m-ZrO2, complex formed by Zr-site La and the H interstitial (La(Zr)–H(i)), charge -1, spin 1/2, about C1 symmetry, nucleus: Zr with 7 O at 2.09 to 2.27 Å, 3.32 Å from the atom with the most spin
functional: HSE06
remark: hardly checked against measurements for such a metal; this charge is never the stable one; much of the isotropic part may be the PAW potential's error; the isotropic part is numerically unsure by about 3 MHz; the orbital term is left out, and may be large; the isotropic part lacks core polarization
isotropic hyperfine parameter a for zirconium-91: 23.0 MHz

HfZrO4 in Pc, complex formed by Zr-site Al and Hf-site W (Al(Zr)–W(Hf)), polar orthorhombic phase, Hf and Zr in alternate (001) planes, charge -2, spin 3/2, about C1 symmetry, nucleus: Zr with 7 O at 2.02 to 2.41 Å, 3.06 Å from the atom with the most spin
functional: HSE06
remark: hardly checked against measurements for such a metal; the isotropic part is numerically unsure by about 3 MHz; the isotropic part lacks core polarization
isotropic hyperfine parameter a for zirconium-91: 4.95 MHz